Simulation summary

compound  space group  case  functional  result
orthorhombic InRh3  No. 59  (100) surface, 9.0 Å thick film  r2SCAN+D3(BJ)  WF 4.75 eV
Cu2ZnSiS3Se  Cm  -  HSE06  mean atomic volume 19.0 A^3/atom